DFT results

HSE06 ΔSCF on r2SCAN+rVV10 geometries gives a C atom (in a molecule with no bond to the surface; bonded to H and 2 C) of intact adsorbed acetylacetone (enol) on hydroxylated α-Al₂O₃(0001) slab carrying 15.3 bridging OH groups per square nanometer of surface (coverage 0.73 per nm²) a C 1s binding energy (referenced to the vacuum level of the adsorbate-free surface, calibrated to one measured line) of 289.38 eV.